Simulation summary

Q: What does r²SCAN give for orthorhombic ZrCrB4 (space group Pbam, No. 55)?
A: The absolute value of eQV_zz/h at the chromium nucleus is 6.77 MHz and the highest nuclear quadrupole resonance frequency of chromium is 3.70 MHz.

Q: What does r²SCAN give for tetragonal RbK2VO4 (space group I-42m, No. 121)?
A: The absolute value of eQV_zz/h at the potassium nucleus is 7.84 MHz, the highest nuclear quadrupole resonance frequency of potassium is 3.92 MHz, the Vzz at the V nucleus is 0.87 ×10²¹ V/m², the EFG asymmetry parameter η at the V site is 0.00, the absolute value of eQV_zz/h at the vanadium nucleus is 1.09 MHz and the highest nuclear quadrupole resonance frequency of vanadium is 0.234 MHz.

Task: estimate the r²SCAN result for CaAu2Zn3 (space group P6/mmm).
Answer: absolute value of eQV_zz/h at the zinc nucleus 18.7 MHz and highest nuclear quadrupole resonance frequency of zinc 5.33 MHz

Q: What does r2SCAN+U give for trigonal BaCoO2 (space group P3121, No. 152)?
A: The absolute value of eQV_zz/h at the cobalt nucleus is 44.9 MHz, the highest nuclear quadrupole resonance frequency of cobalt is 8.84 MHz, the Vzz at the O nucleus is 5.84 ×10²¹ V/m², the EFG asymmetry parameter η at the O site is 0.29, the absolute value of eQV_zz/h at the oxygen nucleus is 3.62 MHz and the highest nuclear quadrupole resonance frequency of oxygen is 1.07 MHz.

Task: estimate the r²SCAN result for Sc4TiAl3 (space group P4/mmm).
Answer: absolute value of eQV_zz/h at the titanium nucleus 0.403 MHz and highest nuclear quadrupole resonance frequency of titanium 0.086 MHz

Q: What does r²SCAN give for Hf2Nb2Pd (space group I4/mmm)?
A: The absolute value of eQV_zz/h at the niobium nucleus is 49.1 MHz, the highest nuclear quadrupole resonance frequency of niobium is 8.18 MHz, the Vzz at the Pd nucleus is -8.80 ×10²¹ V/m², the EFG asymmetry parameter η at the Pd site is 0.00, the absolute value of eQV_zz/h at the palladium nucleus is 140 MHz and the highest nuclear quadrupole resonance frequency of palladium is 42.1 MHz.

Task: estimate the r2SCAN+U result for trigonal Tl3NiMn2Cl9 (space group P-3m1, No. 164).
Answer: absolute value of eQV_zz/h at the manganese nucleus 0.513 MHz and highest nuclear quadrupole resonance frequency of manganese 0.154 MHz

Task: estimate the r2SCAN+U result for rhombohedral ZnCoCm2O6 (space group R-3, No. 148).
Answer: absolute value of eQV_zz/h at the cobalt nucleus 142 MHz, highest nuclear quadrupole resonance frequency of cobalt 30.3 MHz, Vzz at the O nucleus 8.87 ×10²¹ V/m², EFG asymmetry parameter η at the O site 0.28, absolute value of eQV_zz/h at the oxygen nucleus 5.49 MHz and highest nuclear quadrupole resonance frequency of oxygen 1.62 MHz

Q: What does r²SCAN give for tetragonal AmNi2GeP (space group I4mm, No. 107)?
A: The absolute value of eQV_zz/h at the germanium nucleus is 49.5 MHz, the highest nuclear quadrupole resonance frequency of germanium is 8.25 MHz, the Vzz at the P nucleus is 5.90 ×10²¹ V/m² and the EFG asymmetry parameter η at the P site is 0.00.

Q: What does r2SCAN+U give for trigonal CaMgMnF6 (space group P-31c, No. 163)?
A: The absolute value of eQV_zz/h at the magnesium nucleus is 1.71 MHz, the highest nuclear quadrupole resonance frequency of magnesium is 0.513 MHz, the Vzz at the Mn nucleus is 1.73 ×10²¹ V/m², the EFG asymmetry parameter η at the Mn site is 0.00, the absolute value of eQV_zz/h at the manganese nucleus is 13.8 MHz and the highest nuclear quadrupole resonance frequency of manganese is 4.14 MHz.

Q: What does r²SCAN give for SrLaNi2P2 (space group P-3m1)?
A: The absolute value of eQV_zz/h at the lanthanum nucleus is 35.8 MHz, the highest nuclear quadrupole resonance frequency of lanthanum is 7.68 MHz, the Vzz at the Ni nucleus is 4.77 ×10²¹ V/m², the EFG asymmetry parameter η at the Ni site is 0.00, the absolute value of eQV_zz/h at the nickel nucleus is 18.7 MHz and the highest nuclear quadrupole resonance frequency of nickel is 9.35 MHz.

Task: estimate the r2SCAN+rVV10 result for Hg2BrCl (space group I4mm).
Answer: absolute value of eQV_zz/h at the chlorine nucleus 25.1 MHz and highest nuclear quadrupole resonance frequency of chlorine 12.5 MHz

Task: estimate the r²SCAN result for orthorhombic HfZrAg6 (space group Pmm2, No. 25).
Answer: absolute value of eQV_zz/h at the zirconium nucleus 15.7 MHz and highest nuclear quadrupole resonance frequency of zirconium 4.38 MHz

Task: estimate the r2SCAN+U+rVV10 result for Cs3RbMn2Cl9 (space group P-3m1).
Answer: absolute value of eQV_zz/h at the manganese nucleus 6.68 MHz and highest nuclear quadrupole resonance frequency of manganese 2.00 MHz

Task: estimate the r2SCAN+rVV10 result for orthorhombic InTa2Se4 (space group Imm2, No. 44).
Answer: absolute value of eQV_zz/h at the tantalum nucleus 793 MHz and highest nuclear quadrupole resonance frequency of tantalum 170 MHz

Q: What does r2SCAN+rVV10 give for BaIn2Se4 (space group I422)?
A: The absolute value of eQV_zz/h at the indium nucleus is 57.9 MHz, the highest nuclear quadrupole resonance frequency of indium is 9.55 MHz, the Vzz at the Se nucleus is -23.2 ×10²¹ V/m² and the EFG asymmetry parameter η at the Se site is 0.18.

Task: estimate the r²SCAN result for trigonal MoAlSi (space group P3212, No. 153).
Answer: absolute value of eQV_zz/h at the aluminum nucleus 7.76 MHz, highest nuclear quadrupole resonance frequency of aluminum 2.33 MHz, Vzz at the Si nucleus -1.97 ×10²¹ V/m² and EFG asymmetry parameter η at the Si site 0.01

Q: What does r2SCAN+rVV10 give for tetragonal BaScGe (space group P4/nmm, No. 129)?
A: The absolute value of eQV_zz/h at the scandium nucleus is 21.8 MHz, the highest nuclear quadrupole resonance frequency of scandium is 4.66 MHz, the Vzz at the Ge nucleus is 4.65 ×10²¹ V/m², the EFG asymmetry parameter η at the Ge site is 0.00, the absolute value of eQV_zz/h at the germanium nucleus is 22.0 MHz and the highest nuclear quadrupole resonance frequency of germanium is 3.67 MHz.

Task: estimate the r²SCAN result for orthorhombic HfTiMn (space group Imma, No. 74).
Answer: absolute value of eQV_zz/h at the titanium nucleus 6.25 MHz, highest nuclear quadrupole resonance frequency of titanium 1.33 MHz, Vzz at the Mn nucleus -0.64 ×10²¹ V/m², EFG asymmetry parameter η at the Mn site 0.50, absolute value of eQV_zz/h at the manganese nucleus 5.08 MHz and highest nuclear quadrupole resonance frequency of manganese 1.46 MHz

Q: What does r²SCAN give for rhombohedral MgNi6Al8 (space group R-3, No. 148)?
A: The absolute value of eQV_zz/h at the nickel nucleus is 4.72 MHz and the highest nuclear quadrupole resonance frequency of nickel is 2.69 MHz.

Q: What does r²SCAN give for monoclinic K2Cr2PuS6 (space group C2/m, No. 12)?
A: The absolute value of eQV_zz/h at the chromium nucleus is 1.50 MHz and the highest nuclear quadrupole resonance frequency of chromium is 0.754 MHz.

Q: What does r²SCAN give for ScPd2AgAl2 (space group P-3m1)?
A: The absolute value of eQV_zz/h at the palladium nucleus is 82.4 MHz, the highest nuclear quadrupole resonance frequency of palladium is 24.7 MHz, the Vzz at the Al nucleus is 2.45 ×10²¹ V/m², the EFG asymmetry parameter η at the Al site is 0.00, the absolute value of eQV_zz/h at the aluminum nucleus is 8.68 MHz and the highest nuclear quadrupole resonance frequency of aluminum is 2.60 MHz.

Q: What does r²SCAN give for potassium electro-sodalite (K4Al3Si3O12)?
A: The absolute value of eQV_zz/h at the aluminum nucleus is 1.11 MHz, the highest nuclear quadrupole resonance frequency of aluminum is 0.334 MHz, the Vzz at the Si nucleus is 0.22 ×10²¹ V/m², the EFG asymmetry parameter η at the Si site is 0.00, the Vzz at the O nucleus is 6.59 ×10²¹ V/m² and the EFG asymmetry parameter η at the O site is 0.10.

Task: estimate the r²SCAN result for tetragonal Zn2GaSiAs4 (space group I-42m, No. 121).
Answer: absolute value of eQV_zz/h at the arsenic nucleus 66.8 MHz and highest nuclear quadrupole resonance frequency of arsenic 33.4 MHz

Q: What does r2SCAN+rVV10 give for orthorhombic BiSb2Se4 (space group Cmcm, No. 63)?
A: The absolute value of eQV_zz/h at the antimony nucleus is 95.0 MHz and the highest nuclear quadrupole resonance frequency of antimony is 26.9 MHz.

Q: What does r²SCAN give for monoclinic Y8CoZn2 (space group C2/m, No. 12)?
A: The absolute value of eQV_zz/h at the zinc nucleus is 12.4 MHz and the highest nuclear quadrupole resonance frequency of zinc is 3.51 MHz.

Task: estimate the r2SCAN+rVV10 result for orthorhombic indium oxybromide (space group Pmmn, No. 59).
Answer: absolute value of eQV_zz/h at the oxygen nucleus 1.90 MHz, highest nuclear quadrupole resonance frequency of oxygen 0.552 MHz, Vzz at the Br nucleus -23.6 ×10²¹ V/m², EFG asymmetry parameter η at the Br site 0.02, absolute value of eQV_zz/h at the bromine nucleus 176 MHz and highest nuclear quadrupole resonance frequency of bromine 88.2 MHz

Q: What does r²SCAN give for orthorhombic CaV2B6 (space group Immm, No. 71)?
A: The absolute value of eQV_zz/h at the vanadium nucleus is 2.05 MHz and the highest nuclear quadrupole resonance frequency of vanadium is 0.403 MHz.

Task: estimate the r²SCAN result for NdTiGe (space group P4/nmm).
Answer: absolute value of eQV_zz/h at the germanium nucleus 10.9 MHz and highest nuclear quadrupole resonance frequency of germanium 1.82 MHz

Q: What does r²SCAN give for orthorhombic ZrTi2Co (space group Cmcm, No. 63)?
A: The absolute value of eQV_zz/h at the titanium nucleus is 20.4 MHz, the highest nuclear quadrupole resonance frequency of titanium is 4.34 MHz, the Vzz at the Co nucleus is -1.90 ×10²¹ V/m², the EFG asymmetry parameter η at the Co site is 0.52, the absolute value of eQV_zz/h at the cobalt nucleus is 19.2 MHz and the highest nuclear quadrupole resonance frequency of cobalt is 4.01 MHz.

Q: What does r²SCAN give for tetragonal CaZn4Ge3 (space group P4/mmm, No. 123)?
A: The absolute value of eQV_zz/h at the zinc nucleus is 3.36 MHz and the highest nuclear quadrupole resonance frequency of zinc is 0.891 MHz.

Q: What does r²SCAN give for monoclinic La2CoGe (space group P21/m, No. 11)?
A: The absolute value of eQV_zz/h at the germanium nucleus is 3.04 MHz and the highest nuclear quadrupole resonance frequency of germanium is 0.501 MHz.